Computed values

When Cuᵢ diffusion in wurtzite BeO (path: the lowest for long-range travel within one plane, charge 0) is calculated with GGA-PBEsol (remark: a rival form or path lies close; the supercell may bias an open shell's anisotropy; not checked against measurements), the lowest principal value of the saddle's elastic dipole less the ground state's orientation average (positive if it expands the crystal) is -0.6 eV, the middle principal value of the saddle's elastic dipole less the ground state's orientation average (positive if it expands the crystal) is -0.2 eV and the highest principal value of the saddle's elastic dipole less the ground state's orientation average (positive if it expands the crystal) is 5.9 eV.
We ran HSE on Cl migration by the vacancy mechanism in θ-Al2O3 (space group C2/m) (path: the lowest for long-range travel along one line, on O's site, paired with a vacancy of O, charge +1) (remark: a rival form or path lies close; not checked against measurements) and found that its lowest principal value of the saddle's elastic dipole less the ground state's orientation average (positive if it expands the crystal) is -9.6 eV, its middle principal value of the saddle's elastic dipole less the ground state's orientation average (positive if it expands the crystal) is 8.1 eV and its highest principal value of the saddle's elastic dipole less the ground state's orientation average (positive if it expands the crystal) is 13.4 eV.
We ran GGA-PBEsol on vacancy-mediated Ti diffusion on the Ca sublattice in CaF₂ (space group Fm3̄m) (path: the lowest for long-range travel, charge 0) (remark: a rival form or path lies close; not checked against measurements) and found that its lowest principal value of the saddle's elastic dipole less the ground state's orientation average (positive if it expands the crystal) is -3.2 eV, its middle principal value of the saddle's elastic dipole less the ground state's orientation average (positive if it expands the crystal) is 4.4 eV and its highest principal value of the saddle's elastic dipole less the ground state's orientation average (positive if it expands the crystal) is 11.5 eV.